First-principles data

compound, space group, case, lab value, method, remark, result
La2SnSe5, -, "thin (100)-oriented layer, ~12 Å thick, indexed on the ordered crystal's axes", -, rev-vdW-DF2, -, density of electronic states g(E) within roughly 0.2 eV on either side of the Fermi level 0.132 states/eV per atom
Ca3PbAg4Bi4, "Cm, No. 8", -, -, hybrid DFT (HSE06), -, density of electronic states g(E) within roughly 0.4 eV on either side of the Fermi level 0.065 states/eV per atom
ScCoCuIn, F-43m, -, -, MACE-MPA-0 (machine-learned potential), -, formation energy per atom -0.23 eV per atom
FeCo3Ni8, "P-31m, No. 162", "(10-10) surface, 11.0 Å slab", -, GAM, doubtful: it includes the strain energy of another functional's geometry, surface energy γ 2.54 J/m^2
Zr3Pd5, P4/mmm, -, -, HISS, -, calculated electronic band gap 0.00 eV
Zr3GeSi, C2/m, "Sb substituting for Si, 1 in 6", -, DFT (r2SCAN), -, substitution energy E_sub 0.59 eV
MnAl, "P4/mmm, No. 123", -, "MnAl (τ, P4/mmm): ordered moment = 1.94 μB (for Mn)", hybrid DFT (HSE06), -, density of electronic states g(E) within roughly 0.4 eV on either side of the Fermi level 0.443 states/eV per atom; spin polarization ratio near the Fermi energy -44.95 %; largest local spin magnetic moment μ_spin 3.507 μ_B
TiIr2Ga, "I4/mmm, No. 139", -, -, hybrid DFT (HSE06), -, calculated electronic band gap 0.00 eV
NbW, Amm2, "(010) surface, 11.2 Å film", -, hybrid DFT (HSE06), -, calculated electronic band gap 0.00 eV
γ′-Ni3Al, "Pm-3m, No. 221", -, -, DFT (PBEsol), "doubtful: the average over energy may be far from the value at the Fermi level itself, and can even change the other way", spin polarization ratio near the Fermi energy -24.41 %
IrPt8, "I4/mmm, No. 139", "(110) surface, 11.7 Å slab", -, optB88-vdW, -, E_vac − EF 5.86 eV
La3CoAl3Si2, "P-62m, No. 189", "(10-10) surface, 6.1 Å slab", -, DFT (LDA), doubtful: it includes the strain energy of another functional's geometry, surface energy γ 1.26 J/m^2
Mo5Pt4, I4/mmm, -, -, DFT (PBEsol), -, formation energy per atom -0.24 eV per atom
AlB2P2As, "C2, No. 5", "(100) surface, 5.1 Å slab", -, hybrid DFT (HSE06), -, surface energy γ 1.32 J/m^2
CdMn2Br6, -, 2D sheet, -, DFT (r2SCAN), -, ionization energy 6.69 eV
RbNbI6, "R-3, No. 148", -, -, hybrid DFT (HSE06), doubtful, electron band mass 1.13 mₑ
corundum-type In2O3, R-3c, "Ir substituting for In, 1 in 12", "undoped In2O3 (corundum type, R-3c): band gap = 3.0 eV (approximate)", M05-2X, doubtful, calculated largest Eg near the Fermi energy 4.759 eV
K3H2F, "Immm, No. 71", "(100) surface, 5.8 Å slab", -, HISS, -, electron affinity 0.63 eV
Ba2AgAu4Sb3, C222, "Pt substituting for Au (site 3 of 3), 1 in 12", -, hybrid DFT (HSE06), -, substitution energy E_sub -0.66 eV
Hf2TiNi, "P4/mmm, No. 123", "(110) surface, 8.8 Å slab", -, DFT (r2SCAN), -, density of electronic states g(E) within roughly 0.2 eV on either side of the Fermi level 1.129 states/eV per atom
BaNiGa2, Cmcm, "(001) surface, 7.1 Å film", -, DFT (PBEsol), -, E_vac − EF 3.44 eV
CaPb2Te3, "P-3m1, No. 164", "neutral interstitial helium atom (He_i), supercell size: 24 atoms", -, DFT (r2SCAN), -, greatest distance moved by any host atom 0.093 Å
IrRh2Zn, I-4m2, "(100) surface, 5.7 Å film", -, DFT (r2SCAN), -, E_vac − EF 5.02 eV
Rb3K2CuAs2, "R-3m, No. 166", -, -, DFT (r2SCAN), -, elastic modulus C44 4.73 GPa; Hill-averaged Poisson ratio 0.295; isotropic aggregate VP 2.992 km s⁻¹; polycrystalline transverse sound velocity 1.612 km s⁻¹; Debye temperature from elastic wave velocities 167.5 K